Compound	Space group	Theory	Remark	Static k value	experiment
trigonal Al$_{2}$B$_{3}$InP$_{3}$Sb$_{3}$	P31m	GGA-PBEsol	doubtful	12.3	-
rhombohedral CaO$_{6}$PbSrZr	R3	GGA-PBEsol	-	21.9	-
cubic Li$_{8}$O$_{3}$S	Pm$\bar{3}$m	GGA-PBEsol	-	9.5	-
rhombohedral Y$_{2}$Se$_{3}$ (yttrium(III) selenide)	R$\bar{3}$c	GGA-PBEsol	-	17.7	-
rhombohedral AlO$_{6}$ScY$_{2}$	R$\bar{3}$	GGA-PBEsol	-	25.5	-
LuScC3N6	R3	GGA-PBEsol	-	10.1	-
tetragonal ordered CsCaP$_{0.5}$As$_{0.5}$	P4mm	GGA-PBEsol	-	12.7	-
tetragonal Al$_{2}$SSi	I$\bar{4}$2d	GGA-PBEsol	-	13.5	-
monoclinic CdKLiO$_{2}$	C2/m	GGA-PBEsol	-	9.3	-
Ba2CPNBr2	Cm	GGA-PBEsol	-	9.3	-
SnGeSiO6	P312	GGA-PBEsol	-	12.3	-
Ag3ScAl2O6	C2/m	GGA-PBEsol	-	11.9	-
hexagonal AgAl$_{2}$AuO$_{4}$	P$\bar{6}$m2	GGA-PBEsol	-	11.8	-
Al2Si2SO5	Cm	GGA-PBEsol	-	9.0	-
rhombohedral Al$_{2}$B$_{2}$P$_{3}$Sb	R3m	GGA-PBEsol	doubtful	11.4	-
orthorhombic ordered Sn$_{0.5}$Ge$_{0.5}$N	Ima2	GGA-PBEsol	-	28.1	-
Lu8O8H5F3	R3m	GGA-PBEsol	-	14.3	-
monoclinic KO$_{3}$Zr	C2/m	GGA-PBEsol	-	13.2	-
orthorhombic Be$_{3}$S$_{2}$Te$_{2}$Zn	Cmm2	GGA-PBEsol	doubtful	9.2	-
monoclinic ordered ZnSe$_{0.25}$Te$_{0.5}$S$_{0.25}$	Cm	GGA-PBEsol	doubtful	10.9	-
orthorhombic perovskite yttrium indium oxide	-	GGA-PBEsol	-	37.3	YInO3 (hexagonal, P63cm): static permittivity = 10 (298 K, impedance analysis)
KO3I	P21/m	GGA-PBEsol	-	7.2	static permittivity = 16.9 (monoclinic, at 2 MHz)
Mg2Zn3O5	C2	GGA-PBEsol	-	8.0	-
tetragonal N$_{2}$NaTa	I$\bar{4}$2d	GGA-PBEsol	-	10.7	-
trigonal GeInO$_{3}$	P$\bar{3}$1m	GGA-PBEsol	-	9.6	-
BaMgSeSO8	R3	GGA-PBEsol	-	8.6	-
orthorhombic Li$_{4}$O$_{8}$SeTe	P222$_{1}$	GGA-PBEsol	-	9.7	-
RbVN2	Fd-3m	r2SCAN+D3(BJ)	doubtful	50.1	-
monoclinic BeSTeZn	Cm	GGA-PBEsol	-	9.8	-
YScIn2N4	C2/m	r²SCAN	-	61.8	-
tetragonal AlNaSe$_{2}$	I$\bar{4}$2d	GGA-PBEsol	-	8.5	-
monoclinic ordered Na$_{0.25}$Li$_{0.75}$HSe	P2	GGA-PBEsol	-	5.8	-